First-principles data

Crystal; Symmetry; Theory; Density of electronic states at ε_F [per eV per atom]
Al5MnSc; P4/mmm; r2SCAN; 0.41
Rh2MgY2; Immm; r2SCAN; 0.52
Ce2Ir5B2; R-3m; r2SCAN; 0.57
GaCo6Fe5; Immm; r2SCAN; 0.18
RhCo4Hf; F-43m; r2SCAN; 0.72
In2Cu3La; Cmmm; r2SCAN; 0.43
RhLaAs; P-6m2; r2SCAN; 0.65
Sr2AgIn2; Amm2; r2SCAN; 0.45
Pt2Rh5Cr; I4/mmm; r2SCAN; 0.94
Ga2Pd4Y; P42/mnm; r2SCAN; 0.35
Al2Au8Mg; C2/m; r2SCAN; 0.21
La3CaN; Pm-3m; r2SCAN+rVV10; 1.13